Relaxed structures from a DFT study of the aqueous cleavage of the Ge-Ge bond of GeH2(GeH3)-GeH3 (a cluster model of germanium) by OH⁻; 1 further explicit water

They can include metastable forms and fragments. Learned potentials proposed many of the starting structures.

The reactants' complex (3 Ge, 11 H and 2 O atoms, charge -1, singlet), relaxed in B3LYP-D4 in a continuum of water:
16
pbc="F F F"
Ge 1.876 1.714 -0.432
Ge -0.453 1.409 0.212
Ge -0.658 -0.389 1.841
O 0.399 -1.914 -1.879
O -2.042 -2.153 -1.208
H 2.429 0.422 -1.071
H 2.737 2.038 0.807
H 2.045 2.862 -1.45
H -1.305 1.107 -1.039
H -0.988 2.722 0.829
H -0.096 0.076 3.202
H -2.129 -0.806 2.051
H 0.14 -1.629 1.395
H 0.75 -1.131 -1.432
H -2.108 -2.336 -0.26
H -0.596 -1.993 -1.566

The products' complex (3 Ge, 11 H and 2 O atoms, charge -1, singlet), relaxed in B3LYP-D4 in a continuum of water:
16
pbc="F F F"
Ge 1.579 -1.347 -0.62
Ge 1.741 0.973 0.16
Ge -2.084 -0.174 1.508
O -1.01 0.849 -2.269
O 0.709 2.049 -0.779
H 2.468 -2.301 0.216
H 0.139 -1.904 -0.558
H 2.047 -1.477 -2.09
H 1.382 1.016 1.677
H 3.238 1.406 0.052
H -0.916 -0.984 2.094
H -3.305 -0.283 2.441
H -2.455 -0.734 0.123
H -0.325 1.314 -1.657
H -1.535 0.297 -1.671
H -1.674 1.301 1.373

An intermediate (3 Ge, 11 H and 2 O atoms, charge -1, singlet), relaxed in B3LYP-D4 in a continuum of water:
16
pbc="F F F"
Ge 1.509 -1.534 -0.314
Ge 1.658 0.808 0.345
Ge -2.123 -0.624 1.397
O -0.594 1.703 -2.574
O 0.027 1.61 0.089
H 0.634 -1.662 -1.575
H 2.916 -2.087 -0.63
H 0.891 -2.383 0.812
H 2.038 1.002 1.829
H 2.586 1.646 -0.554
H -3.636 -0.456 1.9
H -2.434 -1.914 0.499
H -1.658 -1.474 2.672
H -0.379 1.695 -1.607
H -0.749 2.636 -2.783
H -0.683 1.033 0.493
